{"formula": "Cu2C2N2SeS", "sg": "No. 6", "xc": "HSE06", "hole mass (harmonic mean over directions) [m_e]": 0.606, "energy of mixing from CuCNS and CuCNSe in the R3m structure [meV/atom]": 1.778}
{"formula": "YBiO2I2", "sg": "No. 99", "case": "neutral iodine antisite on the bismuth site, simulation box of 24 atoms", "xc": "HSE06+D3(BJ)", "calculated widest gap near the Fermi level [eV]": 1.823, "calculated gap between filled and empty levels [eV]": 1.434}
{"formula": "hafnium digermanide", "sg": "No. 180", "case": "(0001) facet, d_slab = 7.0 Å", "xc": "PET-OMAD-S (machine-learned potential)", "surface energy [J/m2]": 1.6}
{"formula": "intermetallic TiNbMoCo", "sg": "No. 44", "case": "(100) facet, d_slab = 11.1 Å", "xc": "PBEsol", "work function [eV]": 4.1}
{"formula": "intermetallic Sr2Ag2In", "sg": "No. 15", "case": "(100) facet, d_slab = 5.1 Å", "xc": "r2SCAN", "density of states within about 0.2 eV of the Fermi level [states/eV per atom]": 0.672}
{"formula": "zirconium tantalum nitride (Zr3TaN2)", "sg": "No. 63", "case": "(010) facet, d_slab = 11.0 Å", "xc": "r2SCAN", "calculated band gap [eV]": 0.0}
{"formula": "Ga4BAs4Sb", "sg": "No. 160", "case": "(11-20) facet, d_slab = 3.9 Å", "xc": "r2SCAN", "mean distance to the nearest neighbour [Å]": 2.297, "distance between the film's outermost nuclei [Å]": 3.131, "shortest distance between two atoms [Å]": 1.985}
{"formula": "orthorhombic inverse perovskite Sr3SiO", "xc": "mBEEF", "remark": "doubtful: it includes the strain energy of another functional's geometry", "energy of formation [eV/atom]": -1.4}
{"formula": "Cs2NpBr6", "sg": "Fm-3m", "case": "S substituting for Br, 1 in 24", "xc": "PBEsol", "remark": "not the ground state", "mean distance from the doped site to its nearest neighbour [Å]": 2.370}
{"formula": "strontium palladium nickel arsenide (Sr2PdNiAs4)", "sg": "No. 6", "xc": "PBEsol", "density of states within about 0.4 eV of the Fermi level [states/eV per atom]": 0.404}
{"formula": "intermetallic Mg5Rh6Sn", "sg": "No. 65", "case": "(010) facet, d_slab = 19.7 Å", "xc": "r2SCAN+D3(BJ)", "remark": "doubtful", "density of states within about 0.2 eV of the Fermi level [states/eV per atom]": 0.449}
{"formula": "TiPtNiZn", "sg": "I-4m2", "case": "Hf substituting for Ti, 1 in 8", "xc": "MACE-MPA-0 (machine-learned potential)", "substitution energy [eV]": -0.1}
{"formula": "strontium gold tin sulfide (SrAu2SnS4)", "sg": "No. 23", "case": "(100) facet, d_slab = 16.2 Å", "xc": "HSE03", "calculated band gap [eV]": 1.8}
{"formula": "In7P6Sb", "sg": "P1", "case": "neutral P vacancy (site 1 of 6), 28-atom cell, from the pure elements", "xc": "r2SCAN", "defect formation energy [eV]": 3.0}
{"formula": "intermetallic SrLaAuIn", "sg": "No. 216", "case": "substitutional barium on the lanthanum site, 1/8 substitution", "xc": "r2SCAN+SOC", "substitution energy [eV]": 0.3}
{"formula": "barium calcium cadmium antimonide (BaCaCdSb2)", "sg": "No. 36", "case": "(100) facet, d_slab = 9.4 Å", "xc": "r2SCAN", "ionization energy [eV]": 3.9}